Q: What does MACE-MPA-0+D3(BJ) (machine-learned potential) give for rhombohedral HgCd4Se2Te3 in R3m?
A: The stiffness matrix element C44 is 9.77 GPa, the νH is 0.371, the aggregate compressional wave velocity VP is 3.048 km s⁻¹, the polycrystalline transverse sound velocity is 1.379 km s⁻¹ and the Debye temperature derived from elastic moduli is 144.8 K.

Task: estimate the PET-OMat-S (machine-learned potential) result for rhombohedral HfZrMo2N4 (hafnium zirconium molybdenum nitride) in R3m.
Answer: stiffness matrix element C44 139.1 GPa, νH 0.389, aggregate compressional wave velocity VP 5.973 km s⁻¹, polycrystalline transverse sound velocity 2.549 km s⁻¹ and Debye temperature derived from elastic moduli 385.2 K